Calculated properties

## InGaSnO5 (space group P2/m)
strained cells' levels (r2SCAN, without spin-orbit coupling) results
conduction-band deformation potential: 7.4 eV

## As1 Sb3 Sn2 Zn2 (space group C2)
r2SCAN with the gap of HSE06, with independent particles results
365 nm k value of the film: 2.07
365 nm refractive index (RI) of the film: 3.78

## O6 Si1 Sr1 Te1 (space group P312)
HSE results
volume: 12.8 Å3/atom

## Zr9Mo4O3 (space group P63/mmc)
r²SCAN results
G-modulus: 72 GPa
tensile modulus: 190 GPa

## Sc2TiO5 (space group Pnma)
r²SCAN results
bulk elastic modulus: 214 GPa

## Ag3 In2 (space group P-3m1)
r²SCAN results
mass density: 8.71 g/cm³
decomposition energy (negative if stable): 24 meV per atom
E_coh: 2.72 eV/atom
total density of states (TDOS) at EF: 0.25 per eV per atom

## α-Cd3TeO6
r²SCAN results
G-modulus: 52 GPa
tensile modulus: 139 GPa

## Sr5CrN5 (space group C2/m)
HSE results
theoretical bandgap: 0.59 eV

## La1 S3 Sc1 (space group Pnma)
r²SCAN results
net magnetic moment μ: 0.00 Bohr magnetons per atom

## bilayer perovskite Sr3Rh2O7
r²SCAN results
mass density: 6.15 g/cm³
decomposition energy (negative if stable): 10 meV per atom
E_coh: 5.07 eV/atom
total density of states (TDOS) at EF: 0.37 per eV per atom

## Ca2 O8 Ru3 (space group C2/m), (110) surface plane
r²SCAN results
surface energy σ: 1.07 J m⁻²

## Ti4Cd3 (space group I4/mmm), (001) surface
r²SCAN results
surface energy σ: 1.41 J m⁻²

## Al1 B1 (space group R-3m)
r²SCAN results
mass density: 2.98 g/cm³
decomposition energy (negative if stable): 55 meV per atom
E_coh: 4.88 eV/atom
total density of states (TDOS) at EF: 0.18 per eV per atom

## Zn3BeS4 (space group R3m), temperature: 300, mass of: Be, mass: 65.4
Boltzmann equation in r2SCAN, with Be's mass set to 65.4 results
orientation-averaged phonon thermal conductivity at 300 K from the Boltzmann transport equation using r²SCAN and a modified mass for one element: 14.41 W/(m K)
largest principal value of the r2SCAN BTE lattice thermal conductivity tensor at 300 K with the mass of one element artificially altered: 15.86 W/(m K)
lowest directional κL at 300 K (r2SCAN, phonon BTE, mass of one element altered): 13.68 W/(m K)
ratio of κph along the most conductive direction to that along the least conductive at 300 K with one element assigned a different mass (Boltzmann transport, r²SCAN meta-GGA): 1.16
κ_lat (avg., isotopically pure, 300 K, r2SCAN-BTE, mass of one element modified): 15.06 W/(m K)
average frequency-normalised phonon broadening at 300 K from Boltzmann transport in r2SCAN with a modified mass for one element: 1.87 %

## C3 Ho2 V2 (space group C2/m)
r²SCAN results
mass density: 7.96 g/cm³
decomposition energy (negative if stable): 21 meV per atom
total density of states (TDOS) at EF: 0.41 per eV per atom

## LaGeBO5 stillwellite (space group P31)
HSE results
theoretical Eg^dir: 6.10 eV